First-principles data

crystal; case; method; remark; result
CH3CH2O adsorbed on Ir(111) precovered with 1.9 hfac per nm²; 1.61 nm² cell, hfac: hexafluoroacetylacetonate; optB88-vdW//rev-vdW-DF2; the same calculation in rev-vdW-DF2 missed its lab check on clean surfaces; reaction energy to form it from the gases CH4, H2O and H2 1.42 eV
O monovacancy near the interface of Al2O3-capped, In-terminated InP(001); 0.1 Å into the amorphous Al2O3 from interface 1, the upper cation-terminated (001) face of InP against Al2O3, at a site bonded to 1 Al + 2 In, Fermi level at the VBM of InP, against O2 molecules; DFT-HSE06; "one site in one model; includes a wider rearrangement of the stack; not converged with the cell's size; a lower structure may be missing; not checked against measurements"; formation energy of the defect with charge q = +2 3.52 eV
Si vacancy close to the SiO2/strained Si0.75Ge0.25(110) interface (in-plane lattice constant of Si); in Si0.75Ge0.25, 2.9 Å off interface 1, site with 2 Ge and 2 Si bonds, E_F − E_VBM(Si0.75Ge0.25) = 0, Si as reservoir; DFT-HSE06; "one site in one model; the carrier is trapped on other atoms nearby; not checked against measurements"; formation energy of the defect with charge q = -1 3.64 eV
HCO adsorbed on Rh(111) precovered with 1.3 hfac per nm²; 1.57 nm² cell, hfac: hexafluoroacetylacetonate; r²SCAN+rVV10//rev-vdW-DF2; "the same calculation in rev-vdW-DF2 missed its lab check on clean surfaces; the slab's lower magnetic state isn't used"; reaction energy to form it from the gases CH4, H2O and H2 1.25 eV
adsorbed Al(iPr-amd)(C2H5) on Ni2Al3(10-11) with Al termination; iPr-amd: N,N'-diisopropylacetamidinate; r²SCAN+rVV10//rev-vdW-DF2; the same calculation in rev-vdW-DF2 missed its lab check; E_f (vs. Al(s), CH4(g), NH3(g), H2(g)) 5.93 eV
adsorbed N atom on the Si-terminated (10-12) surface of NbSi2 carrying 15.6 preadsorbed Si per nm²; surface cell area 1.53 nm²; rev-vdW-DF2; "this method missed its lab check on clean surfaces; the surface itself rearranges; the layer rearranges into a lower form than its reference; the layer has a lower arrangement that the search missed; the layer is metastable"; "formation energy (reference species: NH3(g), H2(g)) -0.18 eV; change in adsorption energy relative to the clean surface (positive = weaker binding) 0.22 eV"
Ga-on-Al substitutional defect near the amorphous Al2O3/amorphous InGaZn4O7 heterointerface; 1.8 Å into the amorphous Al2O3 from interface 2, at a site bonded to 5 O, Fermi level at the VBM of amorphous InGaZn4O7, against α-Ga and fcc Al; DFT-r2SCAN; "one site in one model; not checked against measurements"; formation energy of the defect with charge q = 0 2.96 eV
SiHI2 adsorbed on the Si-terminated Mo3Si(110) surface pre-covered by 14.8 F nm⁻²; surface cell area 1.35 nm²; RPBE//rev-vdW-DF2; "the same calculation in rev-vdW-DF2 missed its lab check on clean surfaces; the surface itself rearranges; the layer rearranges into a higher form than its reference, and a lower one may exist; the layer has a lower arrangement that the search missed; may include a further rebuilding of the surface"; reaction energy to form it from the gases HI, SiH4 and H2 0.01 eV
atomic C adsorbed on Al/Co-terminated CoAl(110) precovered with 6.6 CO per nm²; 0.91 nm² cell; optB88-vdW//rev-vdW-DF2; "the same calculation in rev-vdW-DF2 missed its lab check on clean surfaces; the layer rearranges into a higher form than its reference, and a lower one may exist"; "formation energy (reference species: CH4(g), H2(g)) 2.06 eV; change in adsorption energy relative to the clean surface (positive = weaker binding) 0.54 eV"
RuH(ads) on RuAl(110) with Al/Ru termination; -; RPBE//rev-vdW-DF2; the same calculation in rev-vdW-DF2 missed its lab check; ΔE_f vs. Ru(s) and H2(g) 1.19 eV
SiH3 adsorbed on Ru(0001) precovered with 1.3 hfac per nm²; 1.59 nm² cell, hfac: hexafluoroacetylacetonate; RPBE//rev-vdW-DF2; the same calculation in rev-vdW-DF2 missed its lab check on clean surfaces; formation energy (reference species: SiH4(g), H2(g)) -1.92 eV
C vacancy (V_C) near the Al2O3/4H-SiC(0001) interface; 1.4 Å into the 4H-SiC from interface 1, the Si face, (0001), of 4H-SiC against Al2O3, at a site bonded to 4 Si, Fermi level at the VBM of 4H-SiC, against graphite; DFT-r2SCAN; "one site in one model; the defect moves or rebonds away from this site; not checked against measurements"; "formation energy of the defect with charge q = +2 1.54 eV; formation energy of the defect with charge q = +1 3.17 eV"
CH2N on the Al/Cu-terminated (101) facet of the θ phase of CuAl2; -; r²SCAN+rVV10//rev-vdW-DF2; the same calculation in rev-vdW-DF2 missed its lab check; reaction energy to form it from the gases CH4, NH3 and H2 1.21 eV
CH2 on PF3/Mo(110) at a precoverage of 3.6 PF3/nm²; surface cell area 1.12 nm²; rev-vdW-DF2; this method missed its lab check on clean surfaces; "formation energy (reference species: CH4(g), H2(g)) 0.15 eV; change in adsorption energy relative to the clean surface (positive = weaker binding) -0.09 eV"
H_i in the interfacial region of SiO2 on Si(110); 3.0 Å into amorphous SiO2 from interface 2, bonded to 1 O at charge +1 and to 1 Si at charge -1, E_F at the Si VBM, H2 molecule reference; DFT-HSE06; "one site in one model; its depth differs with its charge; not checked against measurements"; formation energy of the defect with charge q = -1 3.02 eV
Ta(CH3)3Cl adsorbed on the Al-terminated (110) face of Al3Ta after preadsorption of 2.9 C2H5 species per nm²; surface cell area 1.4 nm²; optB88-vdW//rev-vdW-DF2; the same calculation in rev-vdW-DF2 missed its lab check on clean surfaces; "E_f (vs. Ta(s), CH4(g), HCl(g), H2(g)) 0.20 eV; change in adsorption energy relative to the clean surface (positive = weaker binding) 0.20 eV"